DFT results

According to PBEsol, KTlCdSiS4 (I222) has a hole mass (harmonic mean over directions) of 1.347 m_e.
According to r2SCAN+D3(BJ), IFCl2 (P-1) (remark: doubtful) has a hole mass (harmonic mean over directions) of 5.101 m_e.